BaSr₂Pb₂Nb₄O₁₅ [P3m1]
functional: MACE-MPA-0 (machine-learned potential)
remark: doubtful: the cell and its end members may not have kept one structure
energy of mixing from Ba3Pb2Nb4O15 and Sr3Pb2Nb4O15 in the P3m1 structure: -3.393 meV/atom